* CrP3O9 [P21/c, No. 14]: r²SCAN+U valence-band separation E_v1 − E_v2 within the VBM spin channel 0.02 eV
* CaPtGeO6 [P-31c, No. 163]: r²SCAN valence-band separation E_v1 − E_v2 within the VBM spin channel 0.24 eV